Simulation summary

4H-SiC, defect pair of S incorporated on the C sublattice and the C self-interstitial, at the h site of C, total magnetic moment 1 μ_B for q = +1 and 0 μ_B for q = 0, metastable configuration for q = +1 by HSE (remark: it has rearranged away from the named sites; such values missed their lab check) -> PL FWHM (0 K, electron capture, initial charge +1) 0.40 eV
β-Si3N4, defect pair of Ge incorporated on the Si sublattice and Ge incorporated on the Si sublattice, total spin moment of 1 μB in the -1 charge state and 0 μB in the -2 charge state, with a metastable structure in the -2 charge state by DD-r2SCAN (remark: one charge is never the lowest (negative U); such values missed their lab check) -> free-to-bound emission linewidth at 0 K (hole capture in charge state -2) 0.67 eV
monoclinic HfO2 in P21/c, Mg on Hf's site next to a vacancy of O, on the O site with 3 Hf neighbours at a mean 2.08 Å, net spin 0 μB at charge 0 and 1 μB at charge -1, in a metastable form at charge 0 by HISS (remark: the host also self-traps holes; such values missed their lab check) -> free-to-bound emission linewidth at 0 K (hole capture in charge state -1) 0.53 eV
A-La2O3, C incorporated on the O sublattice, total spin moment of 1 μB in the +3 charge state and 2 μB in the +2 charge state, with a metastable structure in the +3 charge state by HISS (remark: one charge is never the lowest (negative U); such values missed their lab check) -> PL FWHM (0 K, electron capture, initial charge +3) 0.51 eV